Computed values

| crystal | symmetry | case | method | remark | result |
|---|---|---|---|---|---|
| clean (0001) surface of β-Si₃N₄ | - | C atom (bonded to 3 H and C; 3.5 Å above the adsorbate-free surface's top heavy atom; one of 3 alike) of intact adsorbed Si(OEt)4, coverage 0.67 × 10¹⁴ cm⁻² | PBEsol ΔSCF on r2SCAN+rVV10 geometries | its lab check passed, but had no case like this; the surface is metastable, as it has a lower form; partly dissociated, with a bond stretched by over 18% | C 1s binding energy (referenced to the vacuum level of the adsorbate-free surface, calibrated to one measured line) 290.80 eV |
| aqueous-phase scission of the Si-C linkage by OH⁻ in the Si(OH)₃-CH₃ cluster representing an organosilicate low-κ dielectric | - | with 1 more explicit water and 1 M etchant, adduct-forming associative path | ωB97M-V/SMD//B3LYP-D4 | this method missed its lab check; B3LYP-D4 and ωB97M-V disagree, so the saddle may be misplaced; with so few waters the barrier may be far off | ΔG‡ at 25 °C (maximum rise in G from the reactants or any prior minimum) 109.5 kJ/mol; log10 of the Eyring rate constant per bond (s⁻¹) at 25 °C and 1 M etchant -6.4; log10 of the bimolecular Eyring rate constant per bond (L mol⁻¹ s⁻¹, 25 °C, dilute limit) -3.8 |
| gallium zinc oxide (amorphous, 2 Ga per 1 Zn) | - | Ga atom (bonded to 4 O; 3.70 Å from the defect) at an O vacancy (charge 0; the missing O was bonded to 2 Ga and 1 Zn; nearest metals Ga at 1.4 Å, Zn at 1.7 Å, Ga at 1.8 Å, Zn at 3.3 Å and Ga at 3.5 Å) | HSE06 on r2SCAN geometries | such values missed their lab check; a learned potential made the glass | nuclear quadrupole coupling constant C_Q of ⁷¹Ga 8.1 MHz |
| the gas-phase dissociative ionization e⁻ + BMe2(CH2Ph) → BMe2⁺ + CH2Ph + 2 e⁻ | - | - | r2SCAN-D4//ωB97X-D3(BJ) | not checked against measurements | reaction threshold energy from thermochemistry at 0 K 9.63 eV |
| hafnium(IV) carbide | Fm-3m, No. 225 | Rh diffusing by the vacancy mechanism, substitutional on the C site, paired with V_C | r2SCAN | - | net Bader charge of the Rh atom in the transition state -1.16 e; m_Rh at the TS 0 Bohr magnetons; relaxation volume ΔV_rel at the transition state 20.5 Å^3; minimum Rh-C distance at the transition state 2.07 Å; minimum Rh-Hf distance at the transition state 2.47 Å |
| ZB gallium monoarsenide | - | vacancy–B defect pair (V_As–B_Ga), +3 charge state, C_3v configuration | PBEsol at r2SCAN's lattice | - | mean B–As distance over 3 neighbors of the defect B atom in a 64-site cell with one k-point 2.051 Å |
| ZnO(10-10) (wurtzite), fluorinated, 11.9 F per square nanometre | - | O atom (bonded to C, and to 2 Zn of the surface) of intact adsorbed acetic acid, coverage 0.75 × 10¹⁴ cm⁻² | HSE06 ΔSCF on r2SCAN+rVV10 geometries | its lab check passed, but had no case like this; the surface is metastable, as it has a lower form | O 1s binding energy (referenced to the vacuum level of the adsorbate-free surface, calibrated to one measured line) 538.85 eV; O 1s CLS relative to the substrate component 1.61 eV |
| Si-centred dangling bond with mixed Si₂Ge back-bonding near SiO₂ on Si-strained Si₀.₇₅Ge₀.₂₅(110) | - | 0.8 Å into the Si0.75Ge0.25 from interface 2, total charge +1, reaction: Si-H + H on an anion → bare Si + H2 | HISS | one path at one site in one model; the H2 is bound to the site; the same calculation in HSE06 missed its lab check | E_saddle w.r.t. isolated dangling bond (q = 0) + H₂(g) + hole at the Si₀.₇₅Ge₀.₂₅ VB edge 0.23 eV; EFS relative to isolated DB⁰ + H₂(g) + h⁺ at the Si₀.₇₅Ge₀.₂₅ VBM -0.04 eV |
| cubic scandium sesquioxide | - | vacancy–Mg defect pair (V_O–Mg_Sc), most stable geometry for each charge state | HSE06 | the supercell may bias an open shell's anisotropy; not checked against measurements | lowest eigenvalue of the elastic dipole tensor in charge state 0 (positive for lattice expansion) -2.8 eV; P2 (q = 0), elastic dipole tensor eigenvalue with P1 ≤ P2 ≤ P3 (positive for expansion) -1.6 eV; largest principal value of the elastic dipole tensor in charge state 0 (positive for lattice expansion) -0.2 eV |
| MgF₂ (110) | - | ligand transfer F* + Sn(acac)2 → acac* + SnF(acac), which hands acac to a top Mg atom (originally bonded to 5 F), cell area 1.58 nm² | ωB97M-V//r2SCAN+rVV10 | not checked against measurements | adsorption energy E_ads prior to reaction, with negative values for exothermic adsorption -1.43 eV; overall reaction energy, separated reactants to separated products -0.59 eV; reaction energy with products still adsorbed, relative to the separated reactants -1.02 eV; energy change on desorption of the gaseous product 0.42 eV |
| In-Ga-Zn oxide (amorphous, 1:3:2 metal atomic ratio) | - | O atom (bonded to 1 In, 2 Ga and 1 Zn; 3.21 Å from the defect) at interstitial H (charge -1; as a hydroxyl; nearest metals Ga at 2.4 Å, Zn at 2.4 Å, In at 2.7 Å, Ga at 3.0 Å and Ga at 3.0 Å) | r2SCAN | not checked against measurements; a learned potential made the glass; metals trap two of the electrons, and in HSE06 such forms are almost never as stable as charge +1; without the cell's charged background, about 0.2 eV higher per unit of positive charge; with the core hole its sign may differ | initial-state chemical shift of the O 1s binding energy from its mean in the defect-free film 0.64 eV; initial-state chemical shift of the O 1s XPS binding energy from the same atom's defect-free value -0.10 eV |
| W2C | P-31m | dissolved In, rich limits set by the pure elements or spontaneous vacancies, ignoring other compounds | PBEsol on r2SCAN geometries | the same calculation in r2SCAN missed its lab check; this route is in doubt | equilibrium activation energy Q for diffusion via W vacancies in the W-rich limit, measured from its lowest-energy site 4.75 eV; activation energy for W-vacancy-mediated diffusion at equilibrium under C-rich conditions, referenced to the most stable site 4.64 eV |
| pristine m-ZrO₂(001) | - | ordered monolayer of the sulfonic acid C12H26O3S (R-SO3H → RSO3* + H*, R = dodecyl, H* on a surface anion), coverage 3.73 molecules nm⁻², 1 per surface cell | rev-vdW-DF2 | this kind of calculation missed its lab check; such tilts were far too large | polar angle of the tail axis measured from the substrate normal 49 deg |
| indium zinc oxide (amorphous, 2 In per 1 Zn) | - | Zn atom (bonded to 4 O; 3.48 Å from the defect) at an O vacancy (charge +2; the missing O was bonded to 4 In; nearest metals In at 2.4 Å, In at 2.5 Å, In at 2.5 Å, In at 2.7 Å and Zn at 3.5 Å) | LAK on r2SCAN geometries | such values missed their lab check; a learned potential made the glass | C_Q (e²qQ/h) of ⁶⁷Zn 29.6 MHz |
| extra O atom at an interstitial site near the amorphous HfO₂/amorphous InGaZnO₄ interface | - | 0.8 Å from interface 2 inside amorphous HfO₂, coordinated by 1 Hf + 1 In + 1 O in the 0 charge state and by 3 Hf + 1 In in the -2 state | HISS | one site in one model; not converged with the cell's size; the same calculation in HSE06 missed its lab check | Fermi level above the amorphous InGaZnO₄ VBM at which charge states 0 and -2 have equal formation energy 2.74 eV |
| reaction Al(C2H5)2(dmap)* → Al(C2H5)2* + dmap* on Al/Cu-terminated θ-CuAl2(101) | - | dmap: 1-dimethylamino-2-propoxide | RPBE//rev-vdW-DF2 | this method puts whole depositions too far uphill | reaction energy relative to isolated adsorbed species, without coadsorbate interactions 0.07 eV |